Simulation summary

SrRh6GeSb3 (P-6m2, #187) was studied in r²SCAN, where its shear modulus equals 67.8 GPa, its elastic modulus (E) equals 178 GPa, its transverse contraction ratio equals 0.31, its ρ equals 9.76 g/cc, its K equals 160 GPa and its A^U equals 0.08.

Mn2Ni4Zn2C (I4/mmm, #139) was studied in r²SCAN, where its shear modulus equals 84.9 GPa, its elastic modulus (E) equals 217 GPa, its transverse contraction ratio equals 0.28, its ρ equals 7.94 g/cc, its K equals 164 GPa and its A^U equals 0.19.

Measurements on Ta6S (C2/c) find a density of 15.18 g/cm³ (X-ray density). Within r²SCAN, Ta6S (P-1) is found to have a shear modulus of 79.9 GPa, an elastic modulus (E) of 212 GPa, a transverse contraction ratio of 0.33, a ρ of 15.2 g/cc, a K of 203 GPa and an A^U of 0.88.

CuAuGa2Te4 (I-4) was studied in r2SCAN+rVV10, where its shear modulus equals 24.2 GPa, its elastic modulus (E) equals 63.6 GPa, its transverse contraction ratio equals 0.32, its ρ equals 6.70 g/cc, its K equals 57.4 GPa and its A^U equals 0.74.